Calculated properties

Crystal	Symmetry	Method	Result
triclinic Cu<sub>2</sub>Mn<sub>3</sub>F<sub>10</sub>	No. 1	r2SCAN+U	cell volume per atom 12.3 A^3/atom
monoclinic YBiCl<sub>6</sub>	No. 11	r2SCAN+rVV10	crystallographic density D<sub>x</sub> 4.40 g/cm3; decomposition energy (negative if stable) 24 meV per atom; cohesive energy (E<sub>coh</sub>) 3.78 eV atom⁻¹